Q: What does transition-state theory on rev-vdW-DF2//r2SCAN+rVV10 give for the reaction O-[C8H11O2Si]* + HfCp(NMe2)3 → O-Hf(C5H5)(NMe2)2* + [C8H11O2Si]NMe2 (HfCp(NMe2)3 = (cyclopentadienyl)tris(dimethylamido)hafnium) at a full inhibitor layer of trimethoxy(phenyl)silane (bound by SiPh(OMe)3 + H* → SiC8H11O2* + CH4O; 2.1 per nm²), less one molecule per cell, on amorphous SiO2 film surface with an areal OH density of 4.1/nm² (lateral cell area 1.45 nm², under 10 Pa of gas) (remark: not checked against measurements; an unconfirmed saddle; one patch of a glass that a learned potential made; the reference layer relaxed to a lower form; the slab has a lower form; with estimated vibrations)?
A: The log10 k_fwd (k_fwd in s⁻¹, adsorbed reactant) at 250 °C is -5.8.